monoclinic RhSnSb [#14] by DFT (r2SCAN) => reflectance (450 nm) 54 %, reflectance (550 nm) 50 %, reflectance (633 nm) 47 %, reflectance (650 nm) 46 %
monoclinic Y4BiSbSe2 [#10] by r2SCAN+rVV10 => reflectance (450 nm) 35 %, reflectance (550 nm) 28 %, reflectance (633 nm) 28 %, reflectance (650 nm) 28 %
Sr2Mg4GaSn3 [P-4m2] by DFT (r2SCAN) => reflectance (450 nm) 53 %, reflectance (550 nm) 49 %, reflectance (633 nm) 39 %, reflectance (650 nm) 39 %
Sc2RhCu [Pmma] by DFT (r2SCAN) => reflectance (450 nm) 31 %, reflectance (550 nm) 44 %, reflectance (633 nm) 57 %, reflectance (650 nm) 60 %
monoclinic titanium tritelluride (TiTe3) [#11] by r2SCAN+rVV10 => reflectance (450 nm) 52 %, reflectance (550 nm) 47 %, reflectance (633 nm) 43 %, reflectance (650 nm) 43 %
trigonal ordered Mg0.5Zn1.5PtSi [#156] by DFT (r2SCAN) => reflectance (450 nm) 54 %, reflectance (550 nm) 48 %, reflectance (633 nm) 46 %, reflectance (650 nm) 46 %
tetragonal AgAu2Zn2 [#127] by DFT (r2SCAN) => reflectance (450 nm) 71 %, reflectance (550 nm) 72 %, reflectance (633 nm) 73 %, reflectance (650 nm) 73 %
cubic VRuIrAl [#216] by DFT (r2SCAN) => reflectance (450 nm) 55 %, reflectance (550 nm) 57 %, reflectance (633 nm) 57 %, reflectance (650 nm) 57 %
rhombohedral PaHBr2 [#160] by r2SCAN+rVV10 => reflectance (450 nm) 12 %, reflectance (550 nm) 8 %, reflectance (633 nm) 9 %, reflectance (650 nm) 9 %
orthorhombic LaAg7Ga5 [#44] by DFT (r2SCAN) => reflectance (450 nm) 66 %, reflectance (550 nm) 69 %, reflectance (633 nm) 73 %, reflectance (650 nm) 73 %
tetragonal Fe2Al [#139] by DFT (r2SCAN) => reflectance (450 nm) 48 %, reflectance (550 nm) 49 %, reflectance (633 nm) 53 %, reflectance (650 nm) 53 %
monoclinic Fr2Te2Se3 [#12] by r2SCAN+rVV10 => reflectance (450 nm) 30 %, reflectance (550 nm) 36 %, reflectance (633 nm) 46 %, reflectance (650 nm) 48 %
tetragonal La2NiPt3Sb4 [#115] by DFT (r2SCAN) => reflectance (450 nm) 45 %, reflectance (550 nm) 49 %, reflectance (633 nm) 52 %, reflectance (650 nm) 52 %
tetragonal Sc4Pd5Pt4 [#87] by DFT (r2SCAN) => reflectance (450 nm) 53 %, reflectance (550 nm) 50 %, reflectance (633 nm) 54 %, reflectance (650 nm) 54 %
tetragonal Zr2Rh2Au [#127] by DFT (r2SCAN) => reflectance (450 nm) 49 %, reflectance (550 nm) 46 %, reflectance (633 nm) 49 %, reflectance (650 nm) 49 %
orthorhombic LaYRhGa [#38] by DFT (r2SCAN) => reflectance (450 nm) 48 %, reflectance (550 nm) 48 %, reflectance (633 nm) 54 %, reflectance (650 nm) 54 %
tetragonal Sc5Ir4Ga [#123] by DFT (r2SCAN) => reflectance (450 nm) 39 %, reflectance (550 nm) 51 %, reflectance (633 nm) 61 %, reflectance (650 nm) 63 %
tetragonal Te3Se [#123] by r2SCAN+rVV10 => reflectance (450 nm) 97 %, reflectance (550 nm) 97 %, reflectance (633 nm) 97 %, reflectance (650 nm) 97 %
tetragonal La3Zn2In [#123] by DFT (r2SCAN) => reflectance (450 nm) 60 %, reflectance (550 nm) 63 %, reflectance (633 nm) 57 %, reflectance (650 nm) 57 %
orthorhombic DyNiGa [#62] by DFT (r2SCAN) => reflectance (450 nm) 47 %, reflectance (550 nm) 54 %, reflectance (633 nm) 56 %, reflectance (650 nm) 56 %
tetragonal SrPdIn3 [#107] by DFT (r2SCAN) => reflectance (450 nm) 49 %, reflectance (550 nm) 58 %, reflectance (633 nm) 71 %, reflectance (650 nm) 72 %
orthorhombic YbB2O4 [#60] by DFT (r2SCAN) => reflectance (450 nm) 10 %, reflectance (550 nm) 8 %, reflectance (633 nm) 9 %, reflectance (650 nm) 11 %
SrPdGa2Si [Imm2] by DFT (r2SCAN) => reflectance (450 nm) 54 %, reflectance (550 nm) 51 %, reflectance (633 nm) 50 %, reflectance (650 nm) 50 %
cubic La3RuBr3 [#214] by r2SCAN+rVV10 => reflectance (450 nm) 27 %, reflectance (550 nm) 33 %, reflectance (633 nm) 29 %, reflectance (650 nm) 29 %
SrMg2Ir2 [I4/mmm] by DFT (r2SCAN) => reflectance (450 nm) 56 %, reflectance (550 nm) 55 %, reflectance (633 nm) 54 %, reflectance (650 nm) 53 %
TiPt12Sn3 [P4/mmm] by DFT (r2SCAN) => reflectance (450 nm) 60 %, reflectance (550 nm) 62 %, reflectance (633 nm) 60 %, reflectance (650 nm) 61 %
tetragonal TaPt [#123] by DFT (r2SCAN) => reflectance (450 nm) 55 %, reflectance (550 nm) 59 %, reflectance (633 nm) 61 %, reflectance (650 nm) 62 %
trigonal Sr7Al13 [#164] by DFT (r2SCAN) => reflectance (450 nm) 58 %, reflectance (550 nm) 56 %, reflectance (633 nm) 54 %, reflectance (650 nm) 55 %
tetragonal La2Rh3IrSi4 [#115] by DFT (r2SCAN) => reflectance (450 nm) 44 %, reflectance (550 nm) 44 %, reflectance (633 nm) 50 %, reflectance (650 nm) 50 %
orthorhombic Ti6PdC4 [#63] by DFT (r2SCAN) => reflectance (450 nm) 48 %, reflectance (550 nm) 46 %, reflectance (633 nm) 45 %, reflectance (650 nm) 45 %
vulcanite cupric telluride by r2SCAN+rVV10 => reflectance (450 nm) 28 %, reflectance (550 nm) 37 %, reflectance (633 nm) 50 %, reflectance (650 nm) 51 %
Pu3Pd4 [R-3] by DFT (r2SCAN) => reflectance (450 nm) 46 %, reflectance (550 nm) 51 %, reflectance (633 nm) 56 %, reflectance (650 nm) 56 %